Calculated properties

Hf₂TiS₃Se₃, nanosheet, with the lattice vectors of Hf₂ZrS₃Se₃ by HSE => ionization energy 6.30 eV
hexagonal CuY₃S₃TeSe (P6̄, hexagonal) by GGA-PBEsol => average volume per atom 34.4 Å³/atom
hcp Zn, uniaxial strain ∥ [0001]: +2% by PBE+D3(BJ) (remark: doubtful) => mean Fermi speed 14.98 10⁵ m/s, E_strained − E_unstrained 1.600 meV per atom
rhombohedral ZnHfO₃ (R3c, rhombohedral), +1% equibiaxial strain in (112̄0) by GGA-PBE => average volume per atom 12.0 Å³/atom